Compound & Symmetry & Case & Functional & Remark & Result \\
\hline
Pb5CdSeTe5 & P3m1 & -0.8% biaxial strain in the (0001) plane & HSE03 & - & calculated Eg (direct) 1.103 eV \\
LaNa3Se3 (lanthanum sodium selenide) & R-3 & - & rev-vdW-DF2 & doubtful: it includes the strain energy of another functional's geometry & formation energy -1.44 eV per atom \\